hexagonal VSi₂ (P6₂22), interstitial nitrogen (Nᵢ) diffusion, at the highest saddle for diffusion within the (001) plane, N next to 3 Si and 2 V by DFT-r2SCAN -> lower vibrational energy ħω of N perpendicular to the migration path (host atoms fixed) 69 meV, upper local-mode energy ħω_⊥ of nitrogen transverse to the path (frozen host) 90 meV